Computed values

HSE06-D3(BJ)//r2SCAN+rVV10 gives MoOF4 adsorbed on a full inhibitor layer of acetic acid (bound by AcOH + NH2* → C2H3O2* + NH3; 4.3 per nm²) on amorphous Si3N4 with surface densities of 4.3 NH2 and 4.3 NH per nm² (cell footprint 1.16 nm²) (remark: not checked against measurements; one patch of a glass that a learned potential made; the slab has a lower form) an E_ads of the molecule (negative = bound) of -1.22 eV. a collision-limit estimate on r2SCAN-D4//PBE0-D3(BJ) gives the gas-phase reaction Ru(PF3)5 → Ru(PF3)4 + PF3 (remark: not checked against measurements) an upper-limit estimate of log10(k∞ / s⁻¹) at T = 200 °C of -0.5, an upper-limit estimate of log10(k∞ / s⁻¹) at T = 300 °C of 3.1 and an upper-limit estimate of log10(k∞ / s⁻¹) at T = 400 °C of 5.6. PBEsol gives a foreign Ag atom on the (111) crystal face of Cu (Fm-3m) (surface: unreconstructed (557), step type: A, terrace width: 12.4 Å, step length per Ag: 7.6 Å, substitution site: mid-terrace Cu (top layer)) (remark: converged only to about 0.04 eV) a work function minus that of the bare surface of 0.03 eV. HSE06 predicts that C_Si near the 4H-SiC(1-100)/SiO2 interface (1.1 Å into the 4H-SiC from interface 1, at a site bonded to 3 C + 1 O) (remark: one site in one model; shallow levels aren't counted; includes a wider rearrangement of the stack; its rebonding leaves an atom further out short of a bond) has a thermodynamically stable charge state with EF at the 4H-SiC valence band maximum of 2 e and a q(EF = EC), 4H-SiC of 0.00 e. r²SCAN gives an In atom (bonded to 5 O; to 6 O without the defect; 2.73 Å from the defect) at an O vacancy holding one H (charge -1; as H on metal; the missing O was bonded to 3 In and 1 Zn; nearest metals Zn at 1.8 Å, In at 2.2 Å, In at 2.7 Å, In at 2.8 Å and In at 3.4 Å) in amorphous In-Ga-Zn oxide (In:Ga:Zn = 2:1:1) (remark: not checked against measurements; a learned potential made the glass; it may ionize in a larger cell; metals trap two of the electrons, and in HSE06 such forms are almost never as stable as charge +1; without the cell's charged background, about 0.2 eV higher per unit of positive charge; with the core hole its sign may differ) an In 1s XPS binding energy shift (initial-state approximation) referenced to the mean of all In sites in the defect-free film of 0.55 eV and an initial-state chemical shift of the In 1s XPS binding energy from the same atom's defect-free value of 0.05 eV. PBEsol gives (Li, V)-codoped AlN in the rocksalt structure (16.7% and 16.7% of cation sites, respectively) (stress-free, Al32Li8V8N48 SQS supercell, one configuration) (remark: the same calculation in r2SCAN+rVV10 missed its lab check; a structure wasn't relaxed in its final electronic state; a structure has almost no gap, so the k-mesh may be too coarse; sensitive to the k-mesh or electronic state) an energy difference from the wurtzite phase, E − E_wurtzite of -69.8 meV per formula unit. r2SCAN-D4//ωB97X-D3(BJ) gives the gas-phase dissociative ionization e⁻ + [Cu(iPr-amd)]2 → Cu(iPr-amd)⁺ + Cu(iPr-amd) + 2 e⁻ (iPr-amd: N,N'-diisopropylacetamidinato) (remark: not checked against measurements) a 0 K thermochemical threshold energy of 11.27 eV. HISS gives a vacancy of O next to interstitial H in β-Ga2O3 (C2/m) (on the O site with 3 Ga neighbours at a mean 1.91 Å, net spin 1 μB at charge +2 and 0 μB at charge +1, in a metastable form at charge +2) (remark: one charge is never the lowest (negative U); the pair isn't bound at some charges; such values missed their lab check) an effective vibrational quantum ħΩ at charge +2 along the generalized coordinate Q between charge states +2 and +1 of 32 meV, a Franck–Condon relaxation energy in charge state +1 after a vertical transition from charge state +2 of 1.58 eV, a Huang–Rhys factor S for relaxation in charge state +1 from the geometry of charge state +2 of 38, an effective vibrational quantum ħΩ at charge +1 along the generalized coordinate Q between charge states +2 and +1 of 37 meV and a FWHM at 0 K of the luminescence from electron capture by a centre of charge +2 of 0.63 eV. RPBE//rev-vdW-DF2 predicts that loss of one H atom from adsorbed CoH(PF3)4 to the surface, forming Co(PF3)4* and H*, on Si-terminated CoSi2(111) (remark: this method puts whole depositions too far uphill; the surface itself rearranges) has an energy change of the surface reaction, each species adsorbed on its own of 0.64 eV. r²SCAN gives interstitial O in monoclinic HfO2 (P2_1/c) (total spin moment of 1 μB in the +1 charge state and 0 μB in the 0 charge state) (remark: the host also self-traps holes; such energies were too low in their lab check) a vertical valence-band-to-defect transition energy, initial charge +1 of 1.92 eV. RPBE//r2SCAN+rVV10 predicts that the reaction Ga* + 3 F* + 3 Al(CH3)3(g) → Ga vacancy + Ga(CH3)3(g) + 3 AlF(CH3)2(g) at a top Ga atom (originally bonded to 5 F) on amorphous-state GaF3 (simulation cell with a 1.39 nm² cross-section parallel to the surface) (remark: r2SCAN+rVV10 missed its lab check on which materials etch; one site of one small amorphous model) has an energy change of the overall reaction per etched atom of -1.63 eV. transition-state theory on rev-vdW-DF2//r2SCAN+rVV10 (no better than guessing on published processes) predicts that the initial uptake of (1-ethyl-1,4-cyclohexadiene)(ethylbenzene)ruthenium with no inhibitor on bare W(110) versus amorphous SiO2 with 4.1 OH per nm² (precursor at 10 Pa) (remark: this method missed its lab check on sticking probabilities; first steps on ideal surfaces, not a film's selectivity; one patch of a glass that a learned potential made; the limits are for a further step that takes 1 s or no time; the reference surface relaxed to a lower form; the slab has a lower form; this approach missed its lab check on selectivity; uptake on SiO2 is rough; uptake on W(110) may be too high) has a lower bound on the uptake rate on W(110) relative to that on SiO2 at 150 °C, as log10 of 0.5, a lower bound on the uptake rate on W(110) relative to that on SiO2 at 250 °C, as log10 of 1.4, a lower bound on the uptake rate on W(110) relative to that on SiO2 at 350 °C, as log10 of 2.1, an upper bound for the uptake rate on W(110) relative to that on SiO2, as log10, at 150 °C of 6.6, an upper bound for the uptake rate on W(110) relative to that on SiO2, as log10, at 250 °C of 9.2 and an upper bound for the uptake rate on W(110) relative to that on SiO2, as log10, at 350 °C of 9.3. r²SCAN predicts that ruthenium impurity at the CSL Σ5 (310)[001] symmetric tilt boundary in fcc rhodium (solute concentration at the boundary of 1 atom/0.91 nm²) (remark: this method missed its lab check) has a solute binding energy at the most stable site relative to a substitutional site in bulk Rh, negative if bound of -0.09 eV. transition-state theory on optB88-vdW//r2SCAN+rVV10 gives (cyclopentadienyl)tris(dimethylamido)hafnium adsorbed on hydroxylated monoclinic ZrO2(-111), with 4.5 bridging OH per nm² (1.33 nm² cell, gas at 10 Pa) (remark: not checked against measurements; a lower, reacted state exists; includes a rearrangement of the surface) a log10(θ) at adsorption-desorption equilibrium for the intact molecule, 250 °C, reactions ignored of -8.0. DD-PBE0 predicts that a single Cl-for-O substitution in an amorphous oxide with cation composition In:Ga:Zn = 4:1:1 (first shell of the O site before the defect is introduced: Zn at 1.96 Å, In at 2.09, 2.14 and 2.20 Å) (remark: a learned potential made the glass; not checked against measurements; one site in one model; includes a lasting rearrangement of the glass) has a V_O filling energy per ½Cl2 (charge 0 vacant, +1 occupied, εF at the CBM, negative if energy is released) of -1.58 eV and a V_O filling energy per ½Cl2 (charge +2 vacant, +1 occupied, εF at the CBM, negative if energy is released) of -1.54 eV. HSE06 predicts that a Rh-for-Zn substitution in GaInZnO4 (R3m) (remark: a further charge may be stable) has a maximum stable charge state of 3 e and a q_min (lowest stable charge state) of 0.00 e. a collision-limit estimate on ωB97M-V//PBE0-D3(BJ) gives the gas-phase reaction SnCl2(NCMe) → SnCl2 + MeCN (NCMe: acetonitrile) (remark: not checked against measurements) an upper-limit estimate of log10(k∞ / s⁻¹) at T = 200 °C of 10.2, an upper-limit estimate of log10(k∞ / s⁻¹) at T = 300 °C of 11.4 and an upper-limit estimate of log10(k∞ / s⁻¹) at T = 400 °C of 12.2. r2SCAN ΔSCF on r2SCAN+rVV10 geometries gives a Ti atom (in C6H18N3Ti; bonded to 3 N, and to 2 W of the surface) of the adsorbed product of the step Ti(NMe2)4 → Ti(NMe2)3* + NMe2* on bare W(110) (coverage 0.88 per nm²) (remark: its lab check passed, but had no case like this; its calibration, in a metal, may not carry over; the product may have lower forms; less sure for a transition metal in a compound) a Ti 2p3/2 binding energy (referenced to the Fermi level, calibrated to one measured line) of 454.33 eV. HSE06 on r2SCAN geometries gives a Zn atom (bonded to 4 O; 3.73 Å from the defect) at an O vacancy holding two H (charge +2; as one H on metal and a hydroxyl; the missing O was bonded to 3 In and 1 Ga; nearest metals Ga at 1.8 Å, In at 2.3 Å, In at 2.5 Å, In at 2.5 Å and Ga at 3.6 Å) in amorphous In-Ga-Zn-O (In:Ga:Zn = 2:1:2) (remark: such values missed their lab check; a learned potential made the glass) a zinc-67 quadrupolar coupling C_Q of 18.5 MHz. HSE06 gives Au at a substitutional site in diamond cubic Si (lowest-energy configuration for each charge state) (remark: the spin is unsure) a lowest eigenvalue of the elastic dipole tensor in charge state 0 (positive for lattice expansion) of -5.4 eV, a second-largest principal component of the elastic dipole tensor for charge state 0 (positive if the defect expands the lattice) of 0.8 eV and a maximum eigenvalue of the elastic dipole tensor Pij for q = 0 (positive = expansive) of 9.2 eV. ωB97M(2)//PBE0-D3(BJ) predicts that the gas-phase reaction IrI3 + H2 → IrHI2 + HI (remark: not checked against measurements; a ground state's spin is unsure) has a molar enthalpy of reaction, Δ_rH_m, at 298 K of 34.5 kJ mol⁻¹. CCSD(T)//ωB97X-D3(BJ) gives dissociative electron capture by gaseous InBrI to give InBr + I⁻ (remark: not checked against measurements) a 0 K thermochemical threshold energy of -2.15 eV. rev-vdW-DF2 predicts that the surface reaction cyclo[C(CCH2)CCHCHCH](ads) → cyclo[C(CCH)CCHCHCH](ads) + H(ads) on NiAl(110) with mixed Al/Ni termination (remark: not checked against measurements) has an energy change of the surface reaction, each species adsorbed on its own of 0.31 eV. harmonic transition-state theory on r2SCAN+rVV10//rev-vdW-DF2 gives SiClF3(a) → SiClF2(a) + F(a) on NiSi(111)-Ni/Si (remark: the same calculation in rev-vdW-DF2 missed its lab check on barriers; the saddle is mainly another motion than the bond's breaking) a log10 kf(200 °C) in s⁻¹ of 3.9, a log10 kf(300 °C) in s⁻¹ of 5.3, a log10 kf(400 °C) in s⁻¹ of 6.3, a log10(k_rev/s⁻¹) at 300 °C, per site at unit coverages of -5.3 and a log10 of the reactive sticking coefficient at 300 °C of -7.9.